Simulation summary

Formula  Symmetry  Case  Functional  Remark  Result
tetrataenite (FeNi)  -  (001) in-plane biaxial strain of -2%  PBEsol  doubtful  energy difference ΔE with respect to the unstrained lattice 7.801 meV atom⁻¹
Sn2SeTe  -  sheet, +2% biaxial strain in its plane  r2SCAN  -  energy difference ΔE with respect to the unstrained lattice 8.137 meV atom⁻¹; mean in-plane stress (σ_xx + σ_yy)/2 (negative in compression) 1.284 N/m
ordered Ba₀.₅Sr₀.₅HfO₃  P4/mmm  -1.5% (001) biaxial strain, out-of-plane dimension fixed  PBEsol  doubtful  energy difference ΔE with respect to the unstrained lattice 9.564 meV atom⁻¹
ordered Cd₀.₅Hg₀.₅Se₀.₅Te₀.₅  P3m1  +6.75% [0001]/[112̄0] shear strain  LDA  -  energy difference ΔE with respect to the unstrained lattice 5.136 meV atom⁻¹; σ_shear 0.792 GPa
tetragonal SrSnO3  I4/mcm  +3% biaxial strain in the (100) plane  r2SCAN  doubtful: two programs disagree under PBEsol  energy difference ΔE with respect to the unstrained lattice 21.13 meV atom⁻¹
ordered Hf₀.₅Ti₀.₅S₂  I4̄m2  (100) in-plane biaxial strain of +1%  PET-OMat-S (machine-learned potential)  -  energy difference ΔE with respect to the unstrained lattice 1.518 meV atom⁻¹; direction-averaged in-plane stress σ_ip (positive for tension) 1.069 GPa
ordered In₀.₅Al₀.₅As₀.₅Sb₀.₅  R3m  +4.5% [0001]/[112̄0] shear strain  PET-OMAD-S (machine-learned potential)  -  energy difference ΔE with respect to the unstrained lattice 3.848 meV atom⁻¹; σ_shear 0.958 GPa
CdHgZnTe₃  Imm2  (001) in-plane biaxial strain of +3%  CHGNet 0.3.0 (machine-learned potential)  -  energy difference ΔE with respect to the unstrained lattice 1.751 meV atom⁻¹; direction-averaged in-plane stress σ_ip (positive for tension) 0.279 GPa
rhombohedral AgBiSe₂  -  uniaxial [112̄0] strain of +3.6%  PBEsol  -  energy difference ΔE with respect to the unstrained lattice 5.582 meV atom⁻¹; uniaxial stress σ (positive in tension) 2.103 GPa
ordered PbTi₀.₅Hf₀.₅O₃  Pmm2  (001) in-plane biaxial strain of -3%  optB88-vdW  -  energy difference ΔE with respect to the unstrained lattice 15.64 meV atom⁻¹; direction-averaged in-plane stress σ_ip (positive for tension) -5.106 GPa
zinc-blende BeSe  F-43m  -2% uniaxial strain along [110]  GFN1-xTB (tight binding)  -  energy difference ΔE with respect to the unstrained lattice 3.785 meV atom⁻¹; uniaxial stress σ (positive in tension) -3.625 GPa
AgCuAu₂Sn₂  Cmcm  (001) in-plane biaxial strain of -1.2%  PET-OMat-S (machine-learned potential)  -  energy difference ΔE with respect to the unstrained lattice 1.836 meV atom⁻¹; direction-averaged in-plane stress σ_ip (positive for tension) -1.217 GPa
CaMg4Y  P-6m2  -0.8% biaxial strain in the (0001) plane  PBE  doubtful: it includes the strain energy of another functional's geometry  energy difference ΔE with respect to the unstrained lattice 2.752 meV atom⁻¹
ordered Si₂.₅Ge₀.₅N₄  Pm  uniaxial [100] strain of -1.5%  GFN1-xTB (tight binding)  -  energy difference ΔE with respect to the unstrained lattice 1.602 meV atom⁻¹; uniaxial stress σ (positive in tension) -2.920 GPa
Fe₄PtNi₃  C2/m  (001) in-plane biaxial strain of +2%  PET-OMat-S (machine-learned potential)  -  energy difference ΔE with respect to the unstrained lattice 10.56 meV atom⁻¹; direction-averaged in-plane stress σ_ip (positive for tension) 6.688 GPa
FeS  -  sheet, +0.75% in-plane uniaxial strain perpendicular to the shortest lattice vector  SevenNet-l3i5 (machine-learned potential)  -  energy difference ΔE with respect to the unstrained lattice 0.395 meV atom⁻¹; uniaxial stress (tension positive) 0.539 N/m
TaWCo₆  P6̄m2  uniaxial [112̄0] strain of -1.2%  EAM (force field)  -  energy difference ΔE with respect to the unstrained lattice -2.154 meV atom⁻¹; uniaxial stress σ (positive in tension) 3.358 GPa
Zr₄PtZn  C2/m  +2% (001) biaxial strain, out-of-plane dimension fixed  MACE-MPA-0 (machine-learned potential)  -  energy difference ΔE with respect to the unstrained lattice 13.52 meV atom⁻¹; direction-averaged in-plane stress σ_ip (positive for tension) 4.965 GPa
Na4LiF5  R-3m  +1% uniaxial strain along [0001]  SevenNet-l3i5 (machine-learned potential)  -  energy difference ΔE with respect to the unstrained lattice 0.271 meV atom⁻¹; uniaxial stress σ (positive in tension) 0.731 GPa
ZnLa₂P₂Te  P6̄m2  (0001) in-plane biaxial strain of +0.75%  PET-MAD-S 1.6 (machine-learned potential)  -  energy difference ΔE with respect to the unstrained lattice 0.884 meV atom⁻¹; direction-averaged in-plane stress σ_ip (positive for tension) 0.566 GPa
Pt2Al9  P21/c  +2.25% biaxial strain in the (001) plane, other dimensions held  PBEsol  doubtful  energy difference ΔE with respect to the unstrained lattice 14.62 meV atom⁻¹
ordered Hf₀.₅Ti₁.₅CN  Pmm2  uniaxial [010] strain of -1.5%  PET-OMAD-S (machine-learned potential)  -  energy difference ΔE with respect to the unstrained lattice 4.130 meV atom⁻¹; uniaxial stress σ (positive in tension) -8.909 GPa
willemite-II Si₃N₄  I4̄3d  +3% axial strain along [001] at fixed cross-section  GFN1-xTB (tight binding)  -  energy difference ΔE with respect to the unstrained lattice 8.972 meV atom⁻¹; uniaxial stress σ (positive in tension) 9.091 GPa
epsilon-Fe₃N  -  (112̄0) in-plane biaxial strain of +1%  PBEsol  doubtful  energy difference ΔE with respect to the unstrained lattice 2.142 meV atom⁻¹